Computed values

formula, case, functional, remark, mean energy of the lowest majority-spin Nb d level in the conduction band (above the valence band edge) [eV], bottom of the lowest majority-spin Nb d level in the conduction band (above the valence band edge) [eV], top of the lowest majority-spin Nb d level in the conduction band (above the valence band edge) [eV], fractional occupation of the lowest-energy majority-spin Nb d level in the CB [%], share on Nb of the lowest majority-spin Nb d level in the conduction band [%]
niobium-doped SnO2 (space group P42/mnm) with 4.17% of the tin substituted (1.1×10²¹ dopant atoms/cm³), "periodic array of neutral dopants, at the undoped r2SCAN lattice, no spin-orbit coupling", TASK on r²SCAN geometries, "not checked against measurements; dopant states pin the Fermi level, so the carrier count is an estimate", 3.04, 3.02, 3.05, 91, 76